silicon monovacancy near the interface of SiO<sub>2</sub> with the (110) face of silicon, 2.9 Å on the Si side of interface 1, site bonded to 4 Si atoms
functional: hybrid DFT (HSE06)
remark: one site in one model; this method missed its lab check
Fermi contact coupling of 29Si at the atom carrying the most spin, charge state -1: -306.7 MHz

O vacancy near the SiO<sub>2</sub>/strained-Si<sub>0.75</sub>Ge<sub>0.25</sub>(001) interface, strain set by Si, 0.2 Å from interface 2 on the Si<sub>0.75</sub>Ge<sub>0.25</sub> side, site with 2 Si neighbors
functional: hybrid DFT (HSE06)
remark: one site in one model; a charge may be bound only by the small cell; this method missed its lab check
Fermi contact coupling of 29Si at the atom carrying the most spin, charge state +1: -47.5 MHz